First-principles data

Within r2SCAN+rVV10, the (01-15) surface of HgZnS2 [R3m] (remark: may be polar) is found to have a γ$_{surf}$ of 0.57 J m⁻².

a (10-17)-oriented TlLuTe$_2$ surface [R-3m] was studied in r2SCAN+rVV10, where its γ$_{surf}$ equals 0.44 J m⁻².

a (110)-oriented Tl$_2$Ag$_2$GeTe$_4$ surface [Fmm2] was studied in DFT-r2SCAN (remark: perhaps lowered by a distortion), where its γ$_{surf}$ equals 0.16 J m⁻².

Within DFT-r2SCAN, a (001)-oriented Mg$_2$Te$_3$O$_8$ surface [C2/c] is found to have a γ$_{surf}$ of 0.49 J m⁻².

a (10-11)-oriented BaIr$_2$O$_6$ surface [R3] was studied in DFT-r2SCAN, where its γ$_{surf}$ equals 0.96 J m⁻².

a (0001)-oriented CuAu$_4$ surface [R-3m] was studied in DFT-r2SCAN, where its γ$_{surf}$ equals 0.77 J m⁻². Experiment gives Cu0.2Au0.8 (alloy) a mean surface energy of 1.14 J/m² (1123 K).

The (112) surface of Ca4As2S [I-42d] was studied in r2SCAN+rVV10 (remark: may be polar), where its γ$_{surf}$ equals 0.88 J m⁻².

Within DFT-r2SCAN, a (12-31)-oriented Nb$_7$Ru$_6$B$_8$ surface [P6/m] is found to have a γ$_{surf}$ of 2.85 J m⁻².

Within r2SCAN+rVV10, the (110) surface of Ga3AsTeSe2 [Cm] is found to have a γ$_{surf}$ of 0.51 J m⁻².

a (02-21)-oriented Sc$_9$Al$_3$O$_2$ surface [P-3m1] was studied in r2SCAN+rVV10, where its γ$_{surf}$ equals 1.48 J m⁻².

Within r2SCAN+rVV10, a (211)-oriented PbSn surface [F-43m] is found to have a γ$_{surf}$ of 0.57 J m⁻².

a (110)-oriented Nb$_5$Cu surface [P4/mmm] was studied in DFT-r2SCAN, where its γ$_{surf}$ equals 2.29 J m⁻².